Simulation summary

Bi<sub>2</sub>O<sub>2</sub>Se(101) surface (I4/mmm), 3.7-Å-thick slab by PBEsol → surface energy γ 0.41 J/m^2
GdPt<sub>3</sub>(111) surface (Pm-3m), 9.4-Å-thick slab by PBE (remark: doubtful: it includes the strain energy of another functional's geometry) → surface energy γ 1.40 J/m^2
hcp Rh(0001) surface, 10.8-Å-thick slab by WC (remark: doubtful: it includes the strain energy of another functional's geometry) → surface energy γ 2.30 J/m^2
TaW<sub>2</sub>(10-10) surface (P-3m1), 11.8-Å-thick slab by PET-MAD-S 1.6 (machine-learned potential) → surface energy γ 3.51 J/m^2
Co (Fm-3m), (110) surface, 12.2 Å film by PBEsol (remark: doubtful: it includes the strain energy of another functional's geometry) → surface energy γ 3.42 J/m^2; vs measured: Co (Fm-3m): mean surface energy 2.282 J/m² (high temperature, near melting point)
ScAlN<sub>2</sub>(11-20) surface (R-3m), 6.1-Å-thick slab by PET-OMat-S (machine-learned potential) → surface energy γ 2.29 J/m^2
Au2AgPd (P-6m2), (11-20) surface, 4.3 Å film by r2SCAN (remark: doubtful: it includes the strain energy of another functional's geometry) → surface energy γ 1.28 J/m^2
rock-salt ZnO(001) surface (Fm-3m), 10.8-Å-thick slab by MACE-MPA-0 (machine-learned potential) → surface energy γ 0.67 J/m^2
Ru<sub>2</sub>GaP(100) surface (P2<sub>1</sub>), 9.4-Å-thick slab by PET-MAD-S 1.6+D3(BJ) (machine-learned potential) → surface energy γ 2.64 J/m^2
Sc<sub>3</sub>InN<sub>4</sub>(010) surface (C2/m), 6.4-Å-thick slab by PET-OMAD-S+D3(BJ) (machine-learned potential) → surface energy γ 3.01 J/m^2
pyrite-type PdSe<sub>2</sub>(010) surface, 12.5-Å-thick slab by PBE → surface energy γ 0.21 J/m^2
Ag<sub>3</sub>Cd(0001) surface (P6<sub>3</sub>/mmc), 4.7-Å-thick slab by PET-OMat-S (machine-learned potential) → surface energy γ 0.65 J/m^2
TiPtSi<sub>2</sub>(100) surface (Pmn2<sub>1</sub>), 3.6-Å-thick slab by PBE → surface energy γ 1.42 J/m^2
CoAl7 (P2/m), (110) surface, 12.1 Å film by PET-OMat-S (machine-learned potential) → surface energy γ 0.73 J/m^2
brookite TiO<sub>2</sub>(010) surface, 4.6-Å-thick slab by r2SCAN (remark: doubtful: it includes the strain energy of another functional's geometry) → surface energy γ 0.89 J/m^2; vs measured: TiO2 (brookite, Pbca): mean surface energy 1 J/m² (calorimetry)
CaMg<sub>2</sub>Bi<sub>2</sub>(0001) surface (P-3m1), 22.8-Å-thick slab by PW91 (remark: doubtful: it includes the strain energy of another functional's geometry) → surface energy γ 0.48 J/m^2